Calculations on Co2Pd8Ga intermetallic [C2/m] with DFT-PBEsol yield an avg. NN distance at the Co site (12 neighbors) of 2.659 angstrom. With DFT-PBEsol, we obtain for WTaMoCo5 intermetallic [Cm] an avg. NN distance at the Co site (12 neighbors) of 2.574 angstrom. Calculations on CoCu intermetallic [C2] with DFT-PBEsol yield an avg. NN distance at the Co site (12 neighbors) of 2.484 angstrom. Calculations on CoCu7 intermetallic [P2/m] with DFT-PBEsol yield an avg. NN distance at the Co site (12 neighbors) of 2.506 angstrom. With DFT (r2SCAN), we obtain for Co2Pt2PdMn2Ni [C2/m] an avg. NN distance at the Co site (12 neighbors) of 2.679 angstrom. Calculations on MnFeCo3Ni3 intermetallic [C2/m] with DFT-PBEsol yield an avg. NN distance at the Co site (12 neighbors) of 2.464 angstrom. With DFT-PBEsol, we obtain for Co5Ni7 intermetallic [C2/m] an avg. NN distance at the Co site (12 neighbors) of 2.447 angstrom. Calculations on Fe2Co2Pt4Ni5 intermetallic [Cm] with DFT (r2SCAN) yield an avg. NN distance at the Co site (12 neighbors) of 2.596 angstrom. With DFT (r2SCAN), we obtain for CoAu6In2 intermetallic [C2/m] an avg. NN distance at the Co site (12 neighbors) of 2.896 angstrom. With DFT-PBEsol, we obtain for CoPdTi2 [Pm] an avg. NN distance at the Co site (12 neighbors) of 2.723 angstrom.